Crystal, System, Method, Remark, Free energy of reaction ΔGr (T = 25 °C) [kJ/mol]
conversion of H₂O and AlCl₂(SbH₂)(H₂O) to AlCl₂(OH)(H₂O) and SbH₃ in an aqueous medium, "non-ionized species at 1 mol·L⁻¹ in pure water, solvent not modeled explicitly", r²SCAN-D4/SMD//B3LYP-D4, checked against only a few measurements, -86.1